Simulation summary

formula & symmetry & system & theory & remark & result \\
\hline
SnVS$_4$ & No. 65 & external pressure of 1 GPa & GGA-PBEsol & - & mean atomic volume 19.9 Å³ per atom \\
zinc blende SiGe & No. 216 & - & rVV10 & - & mean atomic volume 22.1 Å³ per atom \\
Cs2AgSbCl6 double perovskite & Fm-3m & +1.8% shear strain between [110] and [001] & GGA-PBEsol & doubtful & harmonic average of the effective mass of holes over crystal directions 0.365 m_e \\
MnMoN & No. 119 & - & GGA-PBEsol & - & average DOS within approximately ±0.2 eV of the Fermi level 0.587 states/eV per atom; spin polarisation of the electronic states near the Fermi level 28.90 %; maximum local spin moment 2.200 μB \\